r2SCAN run on Ag1 Al3 Ge2 Sc3 (P-62m, No. 189) finished: B0 = 98 GPa
r2SCAN run on Ba2GaGe (P21/m) finished: B0 = 29 GPa
r2SCAN+rVV10 run on NH₄La(C₂O₄)(SO₄)·H₂O (P2₁/c, No. 14) finished: B0 = 45 GPa
r2SCAN run on F6 Hf1 Zn1 (R-3, No. 148) finished: B0 = 14 GPa
r2SCAN run on Ag1 C1 Ir1 Sc2 (P4/mmm, No. 123) finished: B0 = 144 GPa
r2SCAN run on La2Rh4InGa3 (P-4m2) finished: B0 = 121 GPa
r2SCAN run on Dy3 Ni1 Si2 (Pnma, No. 62) finished: B0 = 85 GPa
r2SCAN run on B7 Li5 O14 Rb2 (Ama2, No. 40) finished: B0 = 43 GPa
r2SCAN run on Sb1 Sc2 Se1 (Pmmn, No. 59) finished: B0 = 75 GPa
r2SCAN run on glaserite-type K₃LuV₂O₈ finished: B0 = 52 GPa
r2SCAN run on Ir1 P1 Te1 (P2₁3, No. 198) finished: B0 = 168 GPa
r2SCAN run on C2 Sc1 W1 (R-3m, No. 166) finished: B0 = 270 GPa
r2SCAN run on Fe3B4 (Immm) finished: B0 = 265 GPa
r2SCAN run on Al1 Mo1 Ti2 (P4/mmm, No. 123) finished: B0 = 145 GPa
r2SCAN run on Ba2 Bi1 Sn8 (P-1, No. 2) finished: B0 = 39 GPa
r2SCAN run on SrC₂-II (C2/c, No. 15) finished: B0 = 48 GPa
r2SCAN run on Ag1 La1 Y1 Zn1 (P4mm, No. 99) finished: B0 = 60 GPa
r2SCAN run on Ag1 Mn1 Zn2 (P4/mmm, No. 123) finished: B0 = 101 GPa
r2SCAN run on Ga4 Ni1 Tb1 (Cmcm, No. 63) finished: B0 = 99 GPa
r2SCAN run on C1 S5 Y6 (C2/m, No. 12) finished: B0 = 98 GPa
r2SCAN run on Bi1 In6 Mg5 (Immm, No. 71) finished: B0 = 46 GPa
r2SCAN run on ordered LaGa₁.₅Al₂.₅ (P-4m2, No. 115) finished: B0 = 74 GPa
r2SCAN+U run on Ce1 F4 K1 (Pnma, No. 62) finished: B0 = 62 GPa
r2SCAN run on B6 Ba7 Ir1 O18 (R-3, No. 148) finished: B0 = 72 GPa